DFT results

Compound; Symmetry; Case; Functional; Remark; Result
WSi2; -; step running along the [1-10] direction on the (110) facet, C11b structure, unreconstructed, one layer high, from the vicinal (1 1 -1) surface with terraces 7.8 Å wide, second lowest-energy edge termination in PBEsol at midway chemical potentials, whose least coordinated atom is Si with 5 neighbours, stoichiometric; DFT-PBEsol; "the same calculation in r2SCAN+rVV10 missed its lab check; the unreconstructed terrace may be unstable against steps"; "step formation energy E_step per unit cell along the step 587 meV; formation energy per unit length of step edge 129.5 meV/Å"
CoSi2; -; B-steps, running along a close-packed direction with triangular microfacets, on the (111) surface, CaF₂ structure, non-reconstructed, from vicinal (331) with monolayer steps separated by 7.6 Å terraces, complete Si–Co–Si sandwich on top, step-edge termination with the third lowest PBEsol energy midway between the Si-rich and Co-rich limits, fewest neighbors on Co (4), 1 fewer Si per edge repeat than bulk and terraces account for; DFT-PBEsol; the same calculation in r2SCAN+rVV10 missed its lab check; "step-edge formation energy per repeat (Δμ at the centre of the window between the elemental limits) 1645 meV; step line energy at the midpoint of the chemical potential range bounded by the pure elements 437.8 meV/Å; step formation energy per period in the Co-rich limit (μ_Co of pure Co) 1207 meV; step formation energy per period in the Si-rich limit (μ_Si of pure Si) 2083 meV"
cubic Ta; Im-3m, no. 229; step running along the [1-10] direction on the (110) facet, non-reconstructed (7 7 -2) vicinal slab, 1 ML step height, 11.5 Å terrace width; RPBE on rescaled PBEsol geometries; the same calculation in r2SCAN+rVV10 missed its lab check; "step formation energy E_step per unit cell along the step 805 meV; formation energy per unit length of step edge 170.5 meV/Å"
TiN; Fm-3m; A step (close-packed, with a square microfacet) on the N-ended (111) surface, unreconstructed, one layer high, from the vicinal (112) surface with terraces 6.9 Å wide, second lowest-energy edge termination in PBEsol at midway chemical potentials, whose least coordinated atom is Ti with 3 neighbours, with 1.3 fewer N atoms per period than the crystal and its terraces would have; DFT-PBEsol; "the same calculation in r2SCAN+rVV10 missed its lab check; the unreconstructed terrace may be unstable against steps"; "step-edge formation energy per repeat (Δμ at the centre of the window between the elemental limits) -618 meV; step line energy at the midpoint of the chemical potential range bounded by the pure elements -207.4 meV/Å; step formation energy per period in the Ti-rich limit (μ_Ti of pure Ti) -3209 meV; step formation energy per period in the N-rich limit (μ_N of pure N) 1974 meV"